{"formula": "CdIn4Sb4Se", "sg": "Cm", "xc": "HSE06+D3", "average volume per atom [A^3/atom]": 32.3}
{"formula": "Ag3SeF2", "sg": "No. 14", "case": "(11-1) face", "xc": "r2SCAN+rVV10", "surface formation energy [J m⁻²]": 0.45}
{"formula": "Ca3In2O6", "sg": "No. 55", "case": "(010) face", "xc": "r2SCAN", "E_vac − E_VBM [eV]": 5.85}
{"formula": "Hf2C", "sg": "No. 164", "xc": "LDA", "calculated E_gap [eV]": 0.00}
{"formula": "Ac2Au2Pb", "sg": "No. 127", "xc": "RPBE", "hydrogen adsorption energy calculated with the RPBE functional [eV]": -0.207, "RPBE adsorption energy of CO [eV]": -0.48, "RPBE adsorption energy of H relative to that of CO [eV]": 0.28}
{"formula": "BiI3-type VBr3", "xc": "r2SCAN+rVV10", "remark": "the magnetic order is undecided", "net magnetization [μB per atom]": 0.00}
{"formula": "Pd6Au3Pb", "sg": "No. 11", "xc": "r2SCAN", "net magnetization [μB per atom]": 0.00}
{"formula": "Hf2MoIn", "sg": "No. 225", "case": "(331) face", "xc": "r2SCAN", "surface formation energy [J m⁻²]": 1.99}
{"formula": "ordered Mg0.75Zn0.25Se", "sg": "No. 215", "xc": "r2SCAN+rVV10", "average volume per atom [A^3/atom]": 25.1}
{"formula": "Ba7Ru16VO48", "sg": "P31m", "xc": "r2SCAN", "density [g cm⁻³]": 5.27, "E_hull (compound itself excluded from the hull) [meV per atom]": 75, "cohesive energy (E_coh) [eV atom⁻¹]": 5.16}
{"formula": "UIr2Ge2", "sg": "No. 129", "xc": "r2SCAN", "net magnetization [μB per atom]": 0.00}
{"formula": "DyFe2SiC", "sg": "No. 63", "xc": "r2SCAN", "remark": "4f moments left out", "max. atomic moment [μB]": 1.83, "saturation magnetization [T]": 0.00, "modulus of the electron spin polarization P(EF) [%]": 0.00, "min(E_non-FM) − EFM [meV per magnetic atom]": -115}
{"formula": "Sc3GeN2", "sg": "P63/mmc", "xc": "r2SCAN", "net magnetization [μB per atom]": 0.00}
{"formula": "ScMoN2", "sg": "C2/m", "xc": "r2SCAN", "density [g cm⁻³]": 6.69, "cohesive energy (E_coh) [eV atom⁻¹]": 6.17, "density of states at the Fermi level [per eV per atom]": 0.136}
{"formula": "MgZnSeS", "sg": "No. 156", "case": "Cr atom occupying a Mg lattice site", "xc": "the study of a defect in HSE06 (with r2SCAN's lattice and size correction)", "depth of the defect donor level from the conduction band edge (HSE06 hybrid functional) [eV]": 2.59, "defect acceptor charge transition level (CTL) relative to EV from the HSE06 hybrid functional [eV]": 2.46, "deepest defect transition level measured from the nearer of the VBM and CBM (HSE06) [eV]": 0.61}
{"formula": "PdIn32As7P24", "sg": "Cm", "xc": "r2SCAN+rVV10", "heat of formation [eV atom⁻¹]": -0.32}
{"formula": "Ba2CdTe3", "sg": "No. 62", "case": "gap: HSE06, wavelength: 589, thickness: 500", "xc": "r2SCAN+rVV10 with independent particles and HSE06's gap", "spread of the absorption onset energy E_onset between polarisations [eV]": 0.16, "α at λ = 589 nm [per μm]": 0.00, "theoretical maximum solar cell efficiency for a film 500 nm thick [%]": 13.5, "independent-particle electronic dielectric constant": 6.54}
{"formula": "Mg14Ag13", "sg": "No. 221", "xc": "r2SCAN", "G-modulus [GPa]": 34, "elastic modulus [GPa]": 88}
{"formula": "LaGeSe3", "sg": "No. 14", "case": "(100) face", "xc": "r2SCAN+rVV10", "surface formation energy [J m⁻²]": 0.50}
{"formula": "BaSrTi2O6", "sg": "No. 225", "xc": "r2SCAN", "net magnetization [μB per atom]": 0.00}
{"formula": "SrAl2As2O7", "sg": "No. 155", "xc": "G0W0 with the Bethe-Salpeter equation (from r2SCAN)", "calculated G0W0+BSE optical gap [eV]": 5.80, "lowest G₀W₀-BSE excitation energy at Q = 0 [eV]": 5.86, "calculated binding energy of the exciton associated with the optical gap [eV]": 1.34}
{"formula": "La5Pt4", "sg": "No. 12", "xc": "r2SCAN", "average volume per atom [A^3/atom]": 30.2}
{"formula": "Pd5Zn2Al", "sg": "No. 55", "xc": "r2SCAN", "equilibrium crystal shape (ECS) elongation": 1.01, "flatness of the Wulff polyhedron": 1.038, "largest {hkl} Wulff area fraction [%]": 24, "area-averaged γ of the equilibrium crystal shape (ECS) [J m⁻²]": 1.57, "energy of formation of a 5 nm nanocrystal [eV atom⁻¹]": -0.473, "particle sphericity from the Wulff construction": 0.95}
{"formula": "fluorite-type NbH2", "sg": "No. 225", "xc": "r2SCAN", "net magnetization [μB per atom]": 0.00}